Task: estimate the GW (G0W0@r2SCAN) result for zinc hafnium nitride (ZnHfN₂) [No. 156] (ε = +4.5% along [0001], all other strain components zero).
Answer: theoretical band gap 3.05 eV

Q: What does DFT-HSE06 give for BaLaNO [No. 160] (+1.5% (101̄0) biaxial strain)?
A: The lowest optical phonon at the zone centre (negative if imaginary) is 51.74 cm⁻¹.

Q: What does MACE-MPA-0 (machine-learned potential) give for Ta₄CN₃ [No. 6]?
A: The volume is 11.9 Å³ per atom.

Task: estimate the AM05 result for Ti₃NbAl₂Ru₆ intermetallic [No. 12].
Answer: theoretical band gap 0.00 eV

Task: estimate the DFT-r2SCAN result for Ga5In3N8 [P3m1].
Answer: volume 12.9 Å³ per atom

Task: estimate the r2SCAN+SOC result for cesium lithium scandium chloride (Cs₂LiScCl₆) [No. 164] (remark: doubtful: it includes the strain energy of another functional's geometry).
Answer: energy of formation -2.38 eV per atom

Task: estimate the DFT-r2SCAN result for Sc6O [P-31m].
Answer: energy of formation -0.91 eV per atom

Q: What does DFT-r2SCAN give for lithium barium antimonide (Li₄BaSb₂) [No. 166]?
A: The mean electron mass is 0.41 electron masses.

Task: estimate the PET-OMat-S (machine-learned potential) result for Ir7Ga [Fm-3m].
Answer: longitudinal speed of sound in a polycrystal 5.108 km/s, transverse speed of sound in a polycrystal 2.848 km/s and elastic Debye temperature 386.9 K

Q: What does HSE12s give for zirconium nickel silicide (ZrNi₂Si₂) [No. 139] (-1.5% (110) biaxial strain)?
A: The theoretical band gap is 0.00 eV.

Task: estimate the DFT-r2SCAN result for CaOBr [No. 12].
Answer: mean distance to the nearest neighbour 2.249 Å, lattice constant a 6.653 Å, lattice constant b 4.143 Å and mean distance from the Br site to its 10 nearest neighbours 3.470 Å

Q: What does DFT-HSE06 give for lutetium tantalum sulfide (LuTaS₄) [No. 15] (under uniaxial strain of +0.5% in the [001] direction)?
A: The theoretical band gap is 1.17 eV.

Q: What does DFT-r2SCAN give for Co2HfGa [P4/mmm] (+3% biaxial strain in the (001) plane) (remark: doubtful: the cells may be in different spin or electronic states, so their differences needn't come from the stated change)?
A: The energy relative to the unstrained cell is -47.70 meV/atom.

Q: What does WC give for K6OTe2 [Fm-3m]?
A: The theoretical band gap is 1.42 eV.

Task: estimate the optB88-vdW result for RuCuAl₂ intermetallic [No. 225] (remark: without LO-TO splitting).
Answer: top optical phonon 318 cm⁻¹

Q: What does DFT-HSE06 give for CrMoSi₄C₆ [No. 156]?
A: The volume is 10.9 Å³ per atom.